Calculated properties

1. MgSiAsP in I212121, interstitial Cu: a hydrogen-like model (on r²SCAN's band mass) (remark: a hydrogen-like estimate) E_C − E_D (DD-RSH-CAM) 0.04 eV, distance of the deepest charge transition level from the closer band edge, calculated with DD-RSH-CAM 0.04 eV